Crystal; Symmetry; measured; Theory; Result
rhombohedral NaClO₃; #146; NaClO3 (cubic, P213): density 2.49 g/cm³ (single crystal, 298 K); r²SCAN; "density 2.47 g/cm^3; cohesion energy 2.88 eV/atom"
CaAuZn; Pnma; -; r2SCAN+rVV10; "density 8.08 g/cm^3; E_compound − E_competing phases -35 meV atom⁻¹; cohesion energy 3.21 eV/atom; DOS(EF) 0.53 per eV per atom"
alpha-SnSe; -; density 6.179 g/cm³ (273 K); vdW-DF-cx; "density 6.26 g/cm^3; E_compound − E_competing phases -88 meV atom⁻¹"
tetragonal Ti₂RhSb₃; #115; -; r²SCAN; "density 7.83 g/cm^3; E_compound − E_competing phases 265 meV atom⁻¹; cohesion energy 4.15 eV/atom; DOS(EF) 0.75 per eV per atom"
monoclinic SrMgZn₄P₄; #10; -; GGA-PBEsol; density 4.46 g/cm^3
HfZr2B2C2; R-3m; -; r²SCAN; "density 8.22 g/cm^3; E_compound − E_competing phases 34 meV atom⁻¹; cohesion energy 7.50 eV/atom; DOS(EF) 0.15 per eV per atom"
monoclinic Na₃H₃Se₂S; #11; -; r2SCAN+rVV10; "density 2.68 g/cm^3; E_compound − E_competing phases 3 meV atom⁻¹; cohesion energy 2.84 eV/atom"
tetragonal Ca₂ZnPN; #123; -; r²SCAN; "density 3.53 g/cm^3; E_compound − E_competing phases 148 meV atom⁻¹; cohesion energy 3.68 eV/atom; DOS(EF) 0.05 per eV per atom"
orthorhombic Tl₂Te₃; #62; Tl2Te3 (monoclinic, Cc): density 7.988 g/cm³ (X-ray density, X-ray diffraction); r²SCAN; "density 7.27 g/cm^3; cohesion energy 2.42 eV/atom"
Nb5V8; R3m; -; GGA-PBE; "density 7.18 g/cm^3; E_compound − E_competing phases 45 meV atom⁻¹; cohesion energy 6.01 eV/atom; DOS(EF) 1.27 per eV per atom"
orthorhombic NaBO₂; #36; NaBO2 (R-3c): density 2.464 g/cm³ (298 K); r²SCAN; "density 2.43 g/cm^3; E_compound − E_competing phases 40 meV atom⁻¹; cohesion energy 5.63 eV/atom"
Sr7Mg; P4/mmm; -; r²SCAN; "density 2.55 g/cm^3; cohesion energy 1.78 eV/atom; DOS(EF) 1.52 per eV per atom"